Crystal  Space group  System  Method  Remark  Result
ZnInGaO4  R3m  Ca on Ga's site, ordered model, charge -1, no free-carrier scattering, 1e20 defects/cm³  HSE06 (partly with r²SCAN force constants) + T-matrix and Boltzmann transport  the same calculation in r2SCAN missed its lab check on dopants that give free carriers; the defect's scattering is probably a little low; the real, disordered material conducts heat much less well  avg. phonon-defect relaxation rate 1/τ_def (f = 0.5 THz) 0.0082 ns⁻¹; avg. phonon-defect relaxation rate 1/τ_def (f = 1 THz) 0.12 ns⁻¹; avg. phonon-defect relaxation rate 1/τ_def (f = 1.5 THz) 0.65 ns⁻¹; avg. phonon-defect relaxation rate 1/τ_def (f = 2 THz) 3.5 ns⁻¹; avg. phonon-defect relaxation rate 1/τ_def (f = 3 THz) 41 ns⁻¹; avg. phonon-defect relaxation rate 1/τ_def (f = 4 THz) 32 ns⁻¹
4H-SiC  -  nickel replacing silicon, 4H structure, defect on Si_h with net charge -1 and 3 unpaired electrons, carrier scattering not included, 1e20 defects per cm³  PBEsol (partly with r²SCAN force constants) + T-matrix and Boltzmann transport  the same calculation in r2SCAN missed its lab check on dopants that give free carriers; the defect's scattering is probably a little low; leaves out scattering by the defect's spin or reorientation; from a small supercell, whose images affect the defect strongly  avg. phonon-defect relaxation rate 1/τ_def (f = 2 THz) 0.20 ns⁻¹; avg. phonon-defect relaxation rate 1/τ_def (f = 3 THz) 1.5 ns⁻¹; avg. phonon-defect relaxation rate 1/τ_def (f = 4 THz) 9.6 ns⁻¹; avg. phonon-defect relaxation rate 1/τ_def (f = 6 THz) 280 ns⁻¹; avg. phonon-defect relaxation rate 1/τ_def (f = 8 THz) 86 ns⁻¹; avg. phonon-defect relaxation rate 1/τ_def (f = 12 THz) 90 ns⁻¹
bixbyite In2O3  -  palladium replacing indium, In site with S6 symmetry, charge state +1, free-carrier scattering neglected, defect concentration 1 × 10²⁰ cm⁻³  r²SCAN + T-matrix and Boltzmann transport  this method missed its lab check on dopants that give free carriers; the defect's scattering is probably a little low  avg. phonon-defect relaxation rate 1/τ_def (f = 0.5 THz) 0.018 ns⁻¹; avg. phonon-defect relaxation rate 1/τ_def (f = 1 THz) 0.24 ns⁻¹; avg. phonon-defect relaxation rate 1/τ_def (f = 1.5 THz) 1.0 ns⁻¹; avg. phonon-defect relaxation rate 1/τ_def (f = 2 THz) 3.1 ns⁻¹; avg. phonon-defect relaxation rate 1/τ_def (f = 3 THz) 21 ns⁻¹; avg. phonon-defect relaxation rate 1/τ_def (f = 4 THz) 34 ns⁻¹
corundum-type Ga2O3  -  zinc replacing gallium, q = -1, n_def = 1 × 10²⁰ cm⁻³, no scattering by free carriers  PBEsol (partly with r²SCAN force constants) + T-matrix and Boltzmann transport  the same calculation in r2SCAN missed its lab check on dopants that give free carriers; the defect's scattering is probably a little low  avg. phonon-defect relaxation rate 1/τ_def (f = 1.5 THz) 0.16 ns⁻¹; avg. phonon-defect relaxation rate 1/τ_def (f = 2 THz) 0.53 ns⁻¹; avg. phonon-defect relaxation rate 1/τ_def (f = 3 THz) 5.7 ns⁻¹; avg. phonon-defect relaxation rate 1/τ_def (f = 4 THz) 23 ns⁻¹; avg. phonon-defect relaxation rate 1/τ_def (f = 6 THz) 29 ns⁻¹; avg. phonon-defect relaxation rate 1/τ_def (f = 8 THz) 67 ns⁻¹
beta-Si3N4  -  phosphorus replacing silicon, q = +1, n_def = 1 × 10²⁰ cm⁻³, no scattering by free carriers  HSE06 (partly with r²SCAN force constants) + T-matrix and Boltzmann transport  the same calculation in r2SCAN missed its lab check on dopants that give free carriers; the defect's scattering is probably a little low; this method makes the pure crystal's conductivity far too high  avg. phonon-defect relaxation rate 1/τ_def (f = 2 THz) 0.032 ns⁻¹; avg. phonon-defect relaxation rate 1/τ_def (f = 3 THz) 0.38 ns⁻¹; avg. phonon-defect relaxation rate 1/τ_def (f = 4 THz) 0.62 ns⁻¹; avg. phonon-defect relaxation rate 1/τ_def (f = 6 THz) 3.4 ns⁻¹; avg. phonon-defect relaxation rate 1/τ_def (f = 8 THz) 12 ns⁻¹; avg. phonon-defect relaxation rate 1/τ_def (f = 12 THz) 25 ns⁻¹
wurtzite GaN  P63mc, No. 186  beryllium replacing gallium, q = -1, n_def = 1 × 10²⁰ cm⁻³, no scattering by free carriers  HSE06 (partly with r²SCAN force constants) + T-matrix and Boltzmann transport  the same calculation in r2SCAN missed its lab check on dopants that give free carriers; the defect's scattering is probably a little low  avg. phonon-defect relaxation rate 1/τ_def (f = 1 THz) 0.037 ns⁻¹; avg. phonon-defect relaxation rate 1/τ_def (f = 1.5 THz) 0.18 ns⁻¹; avg. phonon-defect relaxation rate 1/τ_def (f = 2 THz) 0.57 ns⁻¹; avg. phonon-defect relaxation rate 1/τ_def (f = 3 THz) 2.7 ns⁻¹; avg. phonon-defect relaxation rate 1/τ_def (f = 4 THz) 9.9 ns⁻¹; avg. phonon-defect relaxation rate 1/τ_def (f = 6 THz) 53 ns⁻¹
periclase (MgO)  -  vanadium replacing magnesium, neutral defect with 3 unpaired electrons, concentration 1 × 10²⁰ cm⁻³  HSE06 (partly with r²SCAN force constants) + T-matrix and Boltzmann transport  the same calculation in r2SCAN missed its lab check; leaves out scattering by the defect's spin or reorientation  avg. phonon-defect relaxation rate 1/τ_def (f = 2 THz) 0.19 ns⁻¹; avg. phonon-defect relaxation rate 1/τ_def (f = 3 THz) 0.87 ns⁻¹; avg. phonon-defect relaxation rate 1/τ_def (f = 4 THz) 2.6 ns⁻¹; avg. phonon-defect relaxation rate 1/τ_def (f = 6 THz) 15 ns⁻¹; avg. phonon-defect relaxation rate 1/τ_def (f = 8 THz) 42 ns⁻¹; avg. phonon-defect relaxation rate 1/τ_def (f = 12 THz) 46 ns⁻¹
wurtzite AlN  P63mc  vacancy on Al's site, charge -3, no free-carrier scattering, 1e20 defects/cm³  r²SCAN + T-matrix and Boltzmann transport  this method missed its lab check on dopants that give free carriers; the defect's scattering is probably a little low; a lower structure may have been missed; this charge state may not be the stable one  avg. phonon-defect relaxation rate 1/τ_def (f = 2 THz) 1.4 ns⁻¹; avg. phonon-defect relaxation rate 1/τ_def (f = 3 THz) 8.8 ns⁻¹; avg. phonon-defect relaxation rate 1/τ_def (f = 4 THz) 100 ns⁻¹; avg. phonon-defect relaxation rate 1/τ_def (f = 6 THz) 140 ns⁻¹; avg. phonon-defect relaxation rate 1/τ_def (f = 8 THz) 170 ns⁻¹; avg. phonon-defect relaxation rate 1/τ_def (f = 12 THz) 140 ns⁻¹
rutile SnO2  P42/mnm, No. 136  nitrogen replacing oxygen, neutral charge state, 1 unpaired electron, defect concentration 1 × 10²⁰ cm⁻³  PBEsol (partly with r²SCAN force constants) + T-matrix and Boltzmann transport  the same calculation in r2SCAN missed its lab check; leaves out scattering by the defect's spin or reorientation  avg. phonon-defect relaxation rate 1/τ_def (f = 1.5 THz) 0.24 ns⁻¹; avg. phonon-defect relaxation rate 1/τ_def (f = 2 THz) 1.1 ns⁻¹; avg. phonon-defect relaxation rate 1/τ_def (f = 3 THz) 8.0 ns⁻¹; avg. phonon-defect relaxation rate 1/τ_def (f = 4 THz) 7.1 ns⁻¹; avg. phonon-defect relaxation rate 1/τ_def (f = 6 THz) 11 ns⁻¹; avg. phonon-defect relaxation rate 1/τ_def (f = 8 THz) 29 ns⁻¹
zinc-blende InP  F-43m, No. 216  interstitial hydrogen atom, q = -1, n_def = 1 × 10²⁰ cm⁻³, no scattering by free carriers  HSE06 (partly with r²SCAN force constants) + T-matrix and Boltzmann transport  the same calculation in r2SCAN missed its lab check on dopants that give free carriers; the defect's scattering is probably a little low; rough, as an atom is too loosely held to be harmonic; rough, as it relaxed to another structure than r2SCAN's; that move may be an artifact of one k-point  avg. phonon-defect relaxation rate 1/τ_def (f = 0.5 THz) 1.0 ns⁻¹; avg. phonon-defect relaxation rate 1/τ_def (f = 1 THz) 97 ns⁻¹; avg. phonon-defect relaxation rate 1/τ_def (f = 1.5 THz) 30 ns⁻¹; avg. phonon-defect relaxation rate 1/τ_def (f = 2 THz) 48 ns⁻¹; avg. phonon-defect relaxation rate 1/τ_def (f = 3 THz) 35 ns⁻¹
C  Fd-3m  Ni on C's site, charge -1, 3 unpaired electrons, no free-carrier scattering, 1e20 defects/cm³  PBEsol (partly with r²SCAN force constants) + T-matrix and Boltzmann transport  the same calculation in r2SCAN missed its lab check on dopants that give free carriers; leaves out scattering by the defect's spin or reorientation; from a small supercell, whose images affect the defect strongly  avg. phonon-defect relaxation rate 1/τ_def (f = 4 THz) 1.4 ns⁻¹; avg. phonon-defect relaxation rate 1/τ_def (f = 6 THz) 24 ns⁻¹; avg. phonon-defect relaxation rate 1/τ_def (f = 8 THz) 690 ns⁻¹; avg. phonon-defect relaxation rate 1/τ_def (f = 12 THz) 61 ns⁻¹; avg. phonon-defect relaxation rate 1/τ_def (f = 16 THz) 110 ns⁻¹; avg. phonon-defect relaxation rate 1/τ_def (f = 24 THz) 100 ns⁻¹
monoclinic HfO2  -  arsenic replacing oxygen, threefold-coordinated O site, charge state -1, As displaced off-site on relaxation, free-carrier scattering neglected, defect concentration 1×10²⁰ cm⁻³  r²SCAN + T-matrix and Boltzmann transport  this method missed its lab check on dopants that give free carriers; the defect's scattering is probably a little low; the host's anharmonic force constants fit less well than usual  avg. phonon-defect relaxation rate 1/τ_def (f = 1.5 THz) 9.6 ns⁻¹; avg. phonon-defect relaxation rate 1/τ_def (f = 2 THz) 74 ns⁻¹; avg. phonon-defect relaxation rate 1/τ_def (f = 3 THz) 100 ns⁻¹; avg. phonon-defect relaxation rate 1/τ_def (f = 4 THz) 95 ns⁻¹; avg. phonon-defect relaxation rate 1/τ_def (f = 6 THz) 140 ns⁻¹; avg. phonon-defect relaxation rate 1/τ_def (f = 8 THz) 140 ns⁻¹
w-InN  -  aluminum replacing indium, uncharged defects, concentration 1×10^20 cm^-3  r²SCAN + T-matrix and Boltzmann transport  this method missed its lab check  avg. phonon-defect relaxation rate 1/τ_def (f = 0.5 THz) 0.020 ns⁻¹; avg. phonon-defect relaxation rate 1/τ_def (f = 1 THz) 0.31 ns⁻¹; avg. phonon-defect relaxation rate 1/τ_def (f = 1.5 THz) 1.5 ns⁻¹; avg. phonon-defect relaxation rate 1/τ_def (f = 2 THz) 4.7 ns⁻¹; avg. phonon-defect relaxation rate 1/τ_def (f = 3 THz) 34 ns⁻¹; avg. phonon-defect relaxation rate 1/τ_def (f = 4 THz) 58 ns⁻¹
Si-I  -  substitutional nitrogen dopant, off-centre N configuration, q = -1, n_def = 1 × 10^20 cm^-3, phonon–electron scattering omitted  r²SCAN + T-matrix and Boltzmann transport  this method missed its lab check on dopants that give free carriers  avg. phonon-defect relaxation rate 1/τ_def (f = 1 THz) 0.39 ns⁻¹; avg. phonon-defect relaxation rate 1/τ_def (f = 1.5 THz) 2.5 ns⁻¹; avg. phonon-defect relaxation rate 1/τ_def (f = 2 THz) 13 ns⁻¹; avg. phonon-defect relaxation rate 1/τ_def (f = 3 THz) 200 ns⁻¹; avg. phonon-defect relaxation rate 1/τ_def (f = 4 THz) 90 ns⁻¹; avg. phonon-defect relaxation rate 1/τ_def (f = 6 THz) 130 ns⁻¹
wurtzite ZnO  -  vanadium replacing zinc, q = +3, n_def = 1 × 10²⁰ cm⁻³, no scattering by free carriers  r²SCAN + T-matrix and Boltzmann transport  this method missed its lab check on dopants that give free carriers; the defect's scattering is probably a little low  avg. phonon-defect relaxation rate 1/τ_def (f = 1.5 THz) 4.7 ns⁻¹; avg. phonon-defect relaxation rate 1/τ_def (f = 2 THz) 22 ns⁻¹; avg. phonon-defect relaxation rate 1/τ_def (f = 3 THz) 130 ns⁻¹; avg. phonon-defect relaxation rate 1/τ_def (f = 4 THz) 110 ns⁻¹
diamond-cubic Ge  Fd-3m  As on Ge's site, charge +1, no free-carrier scattering, 1e20 defects/cm³  PBEsol (partly with r²SCAN force constants) + T-matrix and Boltzmann transport  the same calculation in r2SCAN missed its lab check on dopants that give free carriers; the host's gap nearly or wholly closes in this functional  avg. phonon-defect relaxation rate 1/τ_def (f = 0.5 THz) 0.00087 ns⁻¹; avg. phonon-defect relaxation rate 1/τ_def (f = 1 THz) 0.021 ns⁻¹; avg. phonon-defect relaxation rate 1/τ_def (f = 1.5 THz) 0.23 ns⁻¹; avg. phonon-defect relaxation rate 1/τ_def (f = 2 THz) 4.2 ns⁻¹; avg. phonon-defect relaxation rate 1/τ_def (f = 3 THz) 2.2 ns⁻¹; avg. phonon-defect relaxation rate 1/τ_def (f = 4 THz) 0.98 ns⁻¹